First-principles data

With r2SCAN+rVV10, we obtain for an unsupported (201) nanosheet comprising 3 cationic layers of antipolar Pbca-HfO2 (indexed with a = 10.0 Å, b = 5.2 Å, c = 5.0 Å, no adsorbates) (remark: not checked against measurements; the film left that phase as it relaxed, and what it became depends on the search) an excess stress per face along the cell's 5.21 Å edge (positive if tensile) of -1.35 N/m, an excess stress per face perpendicular to the cell's 5.21 Å edge (positive if tensile) of 6.75 N/m and a magnitude of the shear excess stress per face along the cell's 5.21 Å edge of 0.69 N/m.